| Crystal | System | Method | Remark | Result |
|---|---|---|---|---|
| SiOH/Mo(321) | - | rev-vdW-DF2 | - | shortest bond from adsorbate O to surface Mo 2.35 Å; shortest bond from adsorbate Si to surface Mo 2.44 Å; O-H bond length within the adsorbate 0.98 Å; O-Si bond length within the adsorbate 1.76 Å |
| SiMe3(OMe) adsorbed on bare β-Mo2N(001) | coverage 0.69 per nm², intact | rev-vdW-DF2 | the surface is metastable, as it has a lower form | shortest bond from adsorbate O to surface Mo 2.30 Å |